According to PBEsol on rescaled r2SCAN geometries, one C atom captured by the Nb monovacancy in diniobium nitride (Nb2N) (#162) (relative to the vacancy-free host, C adjacent to 5 Nb and 2 N, CH4 as C source and H2 as by-product, pure Nb as reservoir for the removed Nb) (remark: not checked against measurements; a site further from the vacancy may bind it more) has a solution energy (without zero-point energy) of 4.06 eV and a solution energy (with zero-point energy from r2SCAN) of 3.52 eV.
At the optB86b-vdW on r2SCAN geometries level, a Be interstitial defect in niobium carbide (NbC) (#225) (remark: not checked against measurements) shows a solution energy (against bulk Be) of 2.79 eV.